Calculated properties

HSE06 hybrid DFT gives a neutral lanthanum vacancy defect in Al₂Pt₃La (P6/mmm, hexagonal) (36-atom cell) a density of states within about 0.4 eV of the Fermi energy of 0.309 states/eV per atom.
DFT-LDA predicts that carbon incorporated on the tin sublattice in Sn₃Ge₅ (P-43m, cubic) (8.33% C) has a density of states within about 0.4 eV of the Fermi energy of 0.075 states/eV per atom.
SOGGA11 gives Pd₆CoSb (P4/mmm, tetragonal) a density of states within about 0.4 eV of the Fermi energy of 1.133 states/eV per atom, a near-E_F spin polarization of -43.32 % and a highest spin magnetic moment among all atomic sites of 2.141 Bohr magnetons.
optB88-vdW predicts that HfScTe₄ (P2/m, monoclinic) has a density of states within about 0.4 eV of the Fermi energy of 0.403 states/eV per atom.
OFR2 predicts that Al₃RuTa₂ (P6₃/mmc, hexagonal) has a density of states within about 0.4 eV of the Fermi energy of 0.641 states/eV per atom.
r2SCAN meta-GGA gives Fe₂CaSi₂ (Fmmm, orthorhombic) a density of states within about 0.4 eV of the Fermi energy of 0.512 states/eV per atom, a near-E_F spin polarization of 11.74 % and a highest spin magnetic moment among all atomic sites of 2.282 Bohr magnetons.
PBEsol+SOC gives hafnium incorporated on the scandium sublattice (site 1 of 4) in In₂ZrSc₉ (P4/mmm, tetragonal) (1 in 18) a density of states within about 0.4 eV of the Fermi energy of 1.348 states/eV per atom.
DFT (PBEsol) predicts that rhenium incorporated on the titanium sublattice in Co₇Ti₄Ge₆ (Im-3m, cubic) (1 in 8) has a density of states within about 0.4 eV of the Fermi energy of 0.814 states/eV per atom.
HSE06 hybrid DFT predicts that a neutral Ni vacancy (site 1 of 2) in Ni6InSb (P-6m2) (24-atom cell) has a density of states within about 0.4 eV of the Fermi energy of 0.462 states/eV per atom.
DFT (PBEsol) predicts that nickel incorporated on the platinum sublattice in Pd₂PtGe₄ (R-3m, rhombohedral) (1 in 4) has a density of states within about 0.4 eV of the Fermi energy of 0.366 states/eV per atom.
HSE06 hybrid DFT predicts that Ag₃TeSe₄ (Pmn2₁, orthorhombic) has a density of states within about 0.4 eV of the Fermi energy of 0.283 states/eV per atom.
HSEsol predicts that a neutral Al vacancy (7-fold site) in CaY2Cu2Al7 (C2/m) (36-atom cell) has a density of states within about 0.4 eV of the Fermi energy of 0.359 states/eV per atom.